Calculated properties

Q: What does r2SCAN meta-GGA give for Sn4Ir3CoMg4 (I-42m, no. 121)?
A: The mean density of states in a window of roughly ±0.4 eV centred on EF is 0.414 states/eV per atom, the VRH shear modulus G is 39.05 GPa, the polycrystalline Young's modulus (Hill) is 102.7 GPa, the maximum zone-centre phonon frequency ω_max of the modelled cell is 277.9 cm⁻¹, the mixing energy relative to MgCoSn and MgIrSn in the P4/nmm structure is 3.702 meV atom⁻¹ and the Poisson's ratio (Voigt–Reuss–Hill average) is 0.315.

Q: What does HSE06 hybrid DFT give for Hg_{Ag} (site 1 of 2) in SnAg2BaSe3Te (P1, no. 1) (1 out of 8)?
A: The calculated largest energy gap near the Fermi level is 0.341 eV and the calculated ε(lowest unoccupied) − ε(highest occupied) is 0.000 eV.